DFT results

outward diffusion of B at the Ru(10-10) surface, 1.4 B atoms/nm², from its most stable site 2.15 to 4.3 Å deep to that up to 2.15 Å deep / BEEF-vdW on rescaled rev-vdW-DF2 geometries (remark: not checked against measurements) / overall ΔE‡ (no ZPE correction) 1.86 eV
single S atom on free-standing graphene, V6 pore, 6 rim C–H terminations (one H per rim atom) / rev-vdW-DF2 on r2SCAN+rVV10 geometries (remark: barely checked against measurements; a lower state that displaces an atom of the sheet isn't counted) / binding energy at the most stable site (relative to the free atom, positive if bound) 1.69 eV / deepest-site energy referenced to an adatom on the defect-free sheet -0.85 eV
product-complex minimum on the gas-phase potential energy surface for the protolysis InF2I + HI → InFI2 + HF, spin multiplicity 1 / ωB97X-D3(BJ) / H–F separation for the bond created by the reaction 0.99 Å / Mayer bond order of the new H–F bond made by the reaction 0.78
subsurface N interstitial at the Al-terminated NiAl(100) surface, least tightly bound of 7 adsorbed N per cell (10.6 per nm²), incorporated at its most favorable site 2.15 to 4.3 Å into the slab, with the others kept on the surface / RPBE on rescaled rev-vdW-DF2 geometries (remark: the same calculation in rev-vdW-DF2 missed its lab check on pure metals) / energy relative to the adsorbed state N* 3.06 eV
clean Rh(111), ordered monolayer of the carboxylic acid C9H18O2 (R-COOH → RCOO* + ½ H2, R = octyl), 4.6 × 10¹⁴ molecules/cm², 2 per cell / rev-vdW-DF2 / no. of gauche bonds in tails 0 per cell / mean number of surface anchoring bonds 2 per molecule / mean bond length between adsorbate O and surface Rh 2.08 Å
wurtzite GaN (P6_3mc), Ga-site Al paired with Ga-site Mn, charge 0, spin 2, about Cs symmetry, nucleus: N with 1 Al at 1.87 Å, 2 Ga at 1.94 Å and 1 Mn at 2.02 Å, 2.02 Å from the atom with the most spin / r2SCAN on HSE06 geometries / quadrupolar coupling constant CQ for nitrogen-14 -1.36 MHz / spin density integrated over the atom's Voronoi cell 0.076 electrons
gas-phase protolysis Sc(acac)3 + HCl → Sc(acac)2Cl + Hacac, Hacac: acetylacetone (enol), acac: acetylacetonate / PBE0-D3(BJ)//ωB97X-D3(BJ) (remark: the same calculation in ωB97M-V missed its lab check on transition metals' reaction enthalpies) / enthalpy of reaction at 298 K 18.8 kJ mol⁻¹
amorphous In-Ga-Zn oxide (In:Ga:Zn = 5:1:6), O atom (bonded to 1 In and 3 Zn; 3.33 Å from the defect) at interstitial H (charge -1; as a hydroxyl; nearest metals Zn at 2.5 Å, Zn at 2.6 Å, Ga at 2.6 Å, Zn at 2.7 Å and Zn at 3.0 Å) / DFT-r2SCAN (remark: such values missed their lab check; a learned potential made the glass; it may ionize in a larger cell; metals trap two of the electrons, and in HSE06 such forms are almost never as stable as charge +1; includes a lasting rearrangement of the glass) / ¹⁷O C_Q -1.58 MHz / asymmetry parameter η of the electric field gradient tensor 0.49
Ti substituting for Co at the coincidence interface of Si-terminated CoSi2(111) with β-Si3N4(0001), solute coverage 1 atom per 0.49 nm², 4:1 coincidence cell, 0° rotation, Si3N4 strained -1.2% and -1.2% / DFT-r2SCAN (remark: not checked against measurements; an idealized interface, with no sites tried inside the Si3N4; depends on the coverage, as the cell is narrow) / segregation energy from its most stable form, off the lattice sites beside an empty Co site, in bulk CoSi2 (negative if bound) (most stable site) -0.56 eV
a-InZnO (In:Zn = 1:2), O atom (bonded to 1 In and 3 Zn; 2.85 Å from the defect) at an O vacancy (charge 0; the missing O was bonded to 2 In and 1 Zn; nearest metals Zn at 1.6 Å, In at 1.7 Å, In at 1.8 Å, In at 3.3 Å and Zn at 3.6 Å) / DFT-r2SCAN (remark: not checked against measurements; a learned potential made the glass; with the core hole its sign may differ) / O 1s binding energy shift without final-state effects, relative to the O average in the defect-free film 0.05 eV / initial-state ΔBE(O 1s) vs. the same atom without the defect 0.12 eV
a-GaZnO (Ga:Zn = 1:1), O atom (bonded to 1 Ga and 3 Zn; 2.85 Å from the defect) at an O vacancy with one H 3.9 Å away (charge -1; as H on metal; the missing O was bonded to 3 Ga; the metals nearest to the vacant site are Ga at 1.3 Å, Ga at 1.5 Å, Zn at 1.8 Å, Zn at 3.2 Å and Zn at 3.3 Å) / DFT-r2SCAN (remark: not checked against measurements; a learned potential made the glass; metals trap two of the electrons; without the cell's charged background, about 0.2 eV higher per unit of positive charge; with the core hole its sign may differ) / O 1s binding energy shift without final-state effects, relative to the O average in the defect-free film 0.56 eV / initial-state ΔBE(O 1s) vs. the same atom without the defect 0.10 eV
alpha-Al2O3 (R-3c), F on O's site next to N on O's site, charge +1, spin 1/2, about C1 symmetry, nucleus: Al with 5 O at 1.82 to 2.03 Å and 1 N at 2.10 Å, 2.1 Å from the atom with the most spin / r2SCAN on HSE06 geometries (remark: the isotropic part lacks core polarization) / isotropic component of the aluminum-27 hyperfine interaction 6.46 MHz / ²⁷Al anisotropic hyperfine constant b (A∥ = a + 2b) 4.18 MHz
amorphous In-Ga-Zn oxide (In:Ga:Zn = 4:1:1), O atom (bonded to 4 In; 3.12 Å from the defect) at an O vacancy with one H 3.7 Å away (charge -1; as H on metal; the missing O was bonded to 4 In; the metals nearest to the vacant site are Ga at 1.7 Å, In at 1.7 Å, In at 1.8 Å, In at 3.2 Å and Zn at 3.6 Å) / LAK on r2SCAN geometries (remark: such values missed their lab check; a learned potential made the glass; it may ionize in a larger cell; metals trap two of the electrons, and in HSE06 such forms are almost never as stable as charge +1) / ¹⁷O C_Q 1.63 MHz
a-SiO2 with 4.1 surface OH sites per nm², band of the symmetric Mo-Cl stretch of Cl bonded to Mo (one mode per cell) at the reacting site after the step O-H* + O-MoOCl3* → (O)2MoOCl2* + HCl (earlier: MoOCl4 binds at O-H and loses Cl as HCl), cell area 1.5 nm² / rev-vdW-DF2 (remark: one small patch, and a learned potential made the glass; the product may have lower forms) / mean bond distance of the stretching bonds 2.313 Å
cubic Y2O3 (Ia-3), Y-site Ca paired with Y-site Zr, lowest-energy structure taken separately for each charge / DFT-HSE06 (remark: the supercell may bias an open shell's anisotropy; not checked against measurements) / thermodynamic transition level ε(0/-1) relative to the valence band maximum at a hydrostatic volumetric strain of -1.5% 5.473 eV / thermodynamic transition level ε(0/-1) relative to the valence band maximum at a hydrostatic volumetric strain of +1.5% 5.398 eV / Ev-referenced 0/-1 charge-state transition energy at -2% biaxial strain in the (001) plane, most favourable orientation 5.449 eV / Ev-referenced 0/-1 charge-state transition energy at +2% biaxial strain in the (001) plane, most favourable orientation 5.322 eV / defect level E(0/-1) − Ev in the most stable orientation, uniaxially stressed along [110] to -1% strain 5.437 eV / defect level E(0/-1) − Ev in the most stable orientation, uniaxially stressed along [110] to +1% strain 5.413 eV
adsorbate-free TiN(100), ordered monolayer of the alkyne C12H5F17 (R-C≡CH → RCC* + ½ H2, R = 1H,1H,2H,2H-perfluorodecyl), 3.2 × 10¹⁴ molecules/cm², 2 per cell / BEEF-vdW on rev-vdW-DF2 geometries (remark: not checked against measurements) / energy change per molecule on reaction of the gas with the uncoated surface (negative if energy is released) -1.12 eV / substrate work function before coating 3.14 eV
SiO2 on the (0001) and (000-1) surfaces of 4H-SiC, C atom (bonded to 1 H at 1.09 Å and 3 Si at 1.99 to 2.01 Å; 3.7 Å from the defect's centre; 0.5 Å into the amorphous SiO2 from the interface at the Si face (0001) of 4H-SiC) at an O vacancy (charge 0; 2.7 Å into the amorphous SiO2 from the interface at the Si face (0001) of 4H-SiC) in a stack / r2SCAN ΔSCF on HSE06 geometries (remark: atoms' shifts narrowly missed their lab check; one small model of the interface) / ΔBE (C 1s, same atom, with defect minus without) 0.03 eV
β-Ga2O3, O-site S, O site, CN = 3 (Ga), d_avg = 1.91 Å, M = 1 μB (q = +1), 0 μB (q = 0) / DD-r2SCAN (remark: one charge is never the lowest (negative U); such barriers missed their lab check, and real ones can be far lower) / classical electron capture barrier at charge +1 from the configuration coordinate diagram 1.66 eV / activation barrier for capture of an electron at charge +1, Marcus model 1.81 eV
2H-WS2:Zr (P63/mmc, [Zr] = 7.7×10²⁰ cm⁻³, 4.17% of W sites), bulk layered compound, periodic impurities in the neutral charge state, lattice vectors from r2SCAN+rVV10 before doping, SOC off / HSE06 on r2SCAN+rVV10 geometries (remark: not checked against measurements) / energy of the conduction-band valley at fractional position 0.25 along the K→H line relative to the conduction-band minimum, undoped host 0.122 eV / Δ(E_valley − E_CBM) on doping for the conduction valley at fraction 0.25 from K toward H 0.036 eV
ZB GaAs, As-site S paired with a H interstitial defect, charge 0, C3v symmetry, atom: the defect's H, with 1 Ga as neighbours / DFT-r2SCAN / on-site IFC along the stiffest principal axis (rest of the lattice fixed) 10.9 eV/Å² / self-force constant along the middle principal axis with the rest of the lattice frozen 2.09 eV/Å² / on-site force constant along the softest direction (all other atoms fixed) 2.09 eV/Å² / ΔZPE (H − D, harmonic approximation) 58 meV
Ga7AlAs8 (F-43m), K on Al's site, an ordered alloy / DFT-HSE06 (remark: spin-orbit coupling matters here, and is left out; a charge may not be stable) / charge-state transition level (−/2−) referenced to the VBM 0.82 eV / charge-state transition level (−/2−) under the CBM 0.66 eV
AlAs (space group F-43m) doped with 6.8×10²⁰ cm⁻³ Ge occupying 3.12% of the Al sublattice, periodic dopants in charge state q = 0, undoped lattice parameters from r2SCAN, w/o SOC / DFT-r2SCAN (remark: not checked against measurements) / net magnetic moment per dopant 0.71 Bohr magnetons / Ge magnetic moment 0.11 Bohr magnetons / moment carried by the atoms neighbouring germanium 0.18 Bohr magnetons
Aurivillius-phase SrBi2Ta2O9 (Cmc21), Pt on Sr's site, in the growth that favours it most, with chemical potentials relative to the elements of 0 eV for Pt and -6.16 eV for Sr / r2SCAN with HSE06 band edges (remark: not checked against measurements) / energy of formation for net charge +4 with the electron chemical potential at the VBM -2.70 eV / energy of formation for net charge +2 with the electron chemical potential at the VBM -1.03 eV / energy of formation for net charge +1 with the electron chemical potential at the VBM 0.63 eV / energy of formation for net charge 0 with the electron chemical potential at the VBM 2.16 eV / energy of formation for net charge -1 with the electron chemical potential at the VBM 5.39 eV / energy of formation for net charge -2 with the electron chemical potential at the VBM 7.84 eV
the gas-phase protolysis HfH3Cl + H2 → HfH4 + HCl / collision-limit rate theory on PW6B95-D3(BJ)//ωB97X-D3(BJ) (remark: the same calculation in ωB97M-V missed its lab check on rates; no saddle was found, and the real rate may be far lower) / log10 of the upper-bound bimolecular rate constant in cm³/(molecule·s) at 100 °C (high-pressure limit) -39.1 / log10 of the upper-bound bimolecular rate constant in cm³/(molecule·s) at 200 °C (high-pressure limit) -32.7 / log10 of the upper-bound bimolecular rate constant in cm³/(molecule·s) at 300 °C (high-pressure limit) -28.6 / log10 of the upper-bound bimolecular rate constant in cm³/(molecule·s) at 400 °C (high-pressure limit) -25.6
zinc-blende ZnSe (F-43m), Te on Se's site, with the pure elements as reservoirs / r2SCAN with HSE06 band edges (remark: not checked against measurements) / defect formation energy E^f for a mid-gap Fermi level 0.75 eV / favored charge state for the Fermi level at the gap center 0.00 e
HCOO adsorbed on Ir(111) precovered with 3.9 CO per nm², 1.03 nm² cell / rev-vdW-DF2 / nearest-neighbour O_ads–Ir_surf distance 2.11 Å / O–C bond distance in the adsorbate 1.27 Å / C–H bond distance in the adsorbate 1.10 Å
V_O+F near the SiO2-on-Si(001) interface (model 2), in the silicon, 0.8 Å away from interface 1 / DFT-r2SCAN (remark: one site in one model; a metastable level in HSE06; the passivant doesn't stay bonded at the defect; the same calculation in HSE06 missed its lab check) / (+1/0) charge transition level above the Si VBM 0.45 eV / (0/-1) charge transition level above the Si VBM 0.47 eV
OsAl (Pm-3m), Co migration by the vacancy mechanism, on Os's site, paired with a vacancy of Os / PBEsol on r2SCAN geometries (remark: the same calculation in r2SCAN missed its lab check; an upper bound) / diffusion activation energy at constant vacancy concentration 2.88 eV
clean Si(001)-2x1 with its in-plane lattice constant changed by −1.5%, reaction Ga (adatom) + Si (top layer) → Ga (top layer) + Si (adatom) (an adatom's exchange into the top layer), 2.29 nm² surface cell / RPBE//r2SCAN+rVV10 (remark: not checked against measurements) / E_act, greatest rise from an energy minimum to a first-order saddle point 1.63 eV / reverse activation barrier, largest minimum-to-saddle rise 0.91 eV
sinoite (Si2N2O), Si-site Ni, charge -2, spin 1, about C1 symmetry, nucleus: Si with 1 O at 1.65 Å and 3 N at 1.65 to 1.76 Å, 2.99 Å from the atom with the most spin / r2SCAN on HSE06 geometries (remark: the isotropic part lacks core polarization) / isotropic hyperfine constant a(²⁹Si) 2.93 MHz / ²⁹Si anisotropic hyperfine parameter b (with A∥ = a + 2b) -0.40 MHz
amorphous HfO2 after 0.8 per nm² O-to-2 F replacements on the bare surface, recoil ejection of Hf from the surface, kick along the outward normal to the Hf atom, which has 5 Hf-O and 1 Hf-F bonds to the surface and lies 1.08 Å below the highest atom, 1.19 nm² cell at 0 K, one trajectory after a recoil of 19.77 eV, the departing fragment being the kicked atoms with any ligands that hung on them, less any that have broken away / r2SCAN molecular dynamics (remark: a learned potential made the glass) / surface-ward force on the departing fragment at 109.08 fs 1.15 eV/Å / surface-ward force on the departing fragment at 139.98 fs -2.65 eV/Å / surface-ward force on the departing fragment at 170.22 fs 2.74 eV/Å / surface-ward force on the departing fragment at 207.82 fs 1.19 eV/Å / surface-ward force on the departing fragment at 246.99 fs 0.97 eV/Å
Nb(CH3)3Cl2(a) → Nb(CH3)2Cl2(a) + CH3(a) on Si-terminated NbSi2(10-12) with 6.5 adsorbed CH3 per nm², surface cell area 1.53 nm² / harmonic transition-state theory on RPBE//rev-vdW-DF2 (remark: the surface itself rearranges; the barrier may be far too high, as the path may not begin at the reactant's lowest pose; the saddle has no imaginary mode on a rigid slab; the layer rearranges into a higher form than its reference, and a lower one may exist; may include a further rebuilding of the surface; may be too fast, as any rise to the separated fragments isn't counted; the reactant is unbound in this method, so this means little) / log10(k1/s⁻¹), forward step, T = 200 °C -33.0 / log10(k1/s⁻¹), forward step, T = 300 °C -25.9 / log10(k1/s⁻¹), forward step, T = 400 °C -21.0